Simulation summary

We ran LAK on r²SCAN geometries on a Zn atom (bonded to 4 O; 2.91 Å from the defect) at interstitial H (charge -1; as H on metal; nearest metals Ga at 1.6 Å, Ga at 2.6 Å, In at 2.7 Å, Zn at 2.9 Å and Ga at 3.0 Å) in glassy InGaZnO4 (remark: such values missed their lab check; a learned potential made the glass; usually not the lowest form at this charge) and found that its nuclear quadrupole coupling constant C_Q of ⁶⁷Zn is -22.0 MHz.